First-principles data

DFT (r2SCAN) run on Fe-Pd-Pt compound Fe2Pd3Pt2 (space group Cmmm) finished: mean Bader charge (Fe) = 0.78 e, mean Bader charge (Pd) = -0.22 e, mean Bader charge (Pt) = -0.44 e
DFT (r2SCAN) run on Ti6Fe5 (space group Immm) finished: colour CIELAB (L*) = 80, colour CIELAB (a*) = 1, colour CIELAB (b*) = -1, colour CIELAB (C*) = 1
r²SCAN+rVV10 run on rubidium calcium uranium selenide (Rb2Ca2USe6) (space group C2/m) finished: band centre from the valence band top (filled shells, Se 4p) = -1.27 eV
DFT (r2SCAN) run on Sr-Mg-Cu compound Sr2Mg3Cu2 (space group C2/m) finished: field gradient Vzz (Sr) = -3.75 ×10²¹ V/m², field gradient's asymmetry (Sr) = 0.89, quadrupole coupling size (Sr) = 27.6 MHz, highest NQR line (Sr) = 4.29 MHz, field gradient Vzz (Cu) = 2.84 ×10²¹ V/m², field gradient's asymmetry (Cu) = 0.57
DFT (r2SCAN) run on manganese scandium sulfide (MnSc3S6) (space group R3) finished: nearest neighbours (Mn–S) = 2.46 Å, nearest neighbours (Sc–S) = 2.54 Å
DFT (r2SCAN) run on MgCdSi2As4 (space group I-4) finished: hydrostatic bulk modulus = 66.9 GPa
DFT (r2SCAN) run on Rh3IrAl4 (space group Pmmm) finished: volume = 13 Å³/atom
r²SCAN+rVV10 run on Cs3Ca2US6 (space group C2/m) finished: volume = 29 Å³/atom